When the reaction O-H* + MoCl5 → O-MoCl4* + HCl at a full inhibitor layer of aniline (bound by aniline + OH* → C6H6N* + H2O; 4.2 per nm²) on Cu2O(100) with 5.6 bridging OH per nm² (a model of copper's native oxide) (1.43 nm² cell) is calculated with HSE06-D3(BJ)//r²SCAN+rVV10 (remark: not checked against measurements; its electronic state is in doubt; the adsorbed precursor is ionized, so this holds only at about one per cell), the energy barrier with respect to the adsorbed state is 2.33 eV. When the dissociation of adsorbed MoO₂Br₂ into adsorbed MoOBr₂ and O on Br-precovered Mo(110) (3.6 Br atoms per nm²) (supercell area of 1.12 nm²) is calculated with RPBE//rev-vdW-DF2 (remark: the layer rearranges into a higher form than its reference, and a lower one may exist; it may split as it lands), the forward barrier Ea,fwd, referenced to the adsorbed reactant is 0.61 eV. We ran r²SCAN-D4//ωB97X-D3(BJ) on gaseous Mo(CO)5(OH2) (name: aquapentacarbonylmolybdenum) (remark: not checked against measurements) and found that its VIE is 8.03 eV, its adiabatic ionization energy is 7.77 eV, its vertical electron affinity is 1.07 eV, its electron affinity (adiabatic, anion in loosely held pieces) is 1.60 eV and its anion vertical detachment energy (anion consists of loosely bound fragments) is 2.57 eV. We ran r²SCAN with HSE06 band edges on yttrium-site tantalum (TaY) in trigonal yttrium oxyfluoride (optimal growth conditions for doping, Ta at 0 eV and Y at -3.03 eV on a chemical-potential scale where the pure elements are 0) (remark: an unsure finite-size correction; not checked against measurements) and found that its energy of formation for net charge -4 with the electron chemical potential at the VBM is 28.11 eV.